First-principles data

r2SCAN predicts that C at the B position neighboring O at the N position in h-BN (at the measured lattice, charge 0, Cs symmetry, atom: the defect's O, with 2 B as neighbours) has a B–O–B bond angle of 122 deg.